{"formula": "V_O defect in amorphous InGaZnO4 generated with a cooling rate of 270 K/ps", "case": "number of atoms: 168, sample index: 1", "xc": "DD-PBE0", "remark": "a learned potential made the glass; not checked against measurements; corrected for the glass's own relaxation", "depth of the thermodynamic transition level ε(+2/0) below the CBM, using the most stable site for each charge [eV]": 0.19}